{"compound": "NiAl (nickel monoaluminide)", "space_group": "No. 221", "system": "cleavage through a sheet of Cu on Ni sites in the (110) plane, Cu sheet, 2.16 per nm² or 1 per 4 primitive cells of the plane, charge-balanced cell, separation between atomic planes 2.02 Å apart, outermost atoms Ni and Al on either side", "method": "PBEsol on rescaled r2SCAN geometries", "remark": "not checked against measurements", "change in rigid work of separation per Cu atom relative to the pure crystal [eV]": -0.39, "peak cohesive stress in unrelaxed cleavage, approximated by the stress at r2SCAN's peak-stress opening [GPa]": 26.0, "relative change in peak traction compared with the pure crystal, estimated at the r2SCAN peak opening [%]": -3.8}